Simulation summary

1. amorphous InGaZnO4 (cooled at 3 K/ps), O atom (neighbours Zn at 1.94 Å (which has 5 O), Zn at 2.01 Å (4 O), In at 2.13 Å (5 O), Zn at 2.14 Å (4 O); 2.44 Å from the defect) at interstitial H (charge -1; as H on metal; nearest metals Zn at 1.6 Å, Zn at 1.7 Å, Ga at 2.7 Å, In at 2.9 Å and In at 3.3 Å): HSE06 ΔSCF on r²SCAN geometries (remark: not checked against measurements; a learned potential made the glass; usually not the lowest form at this charge; without the cell's charged background, about 0.2 eV higher per unit of positive charge) core-level O 1s binding-energy shift (relative to its element's mean in the defect-free film) -0.83 eV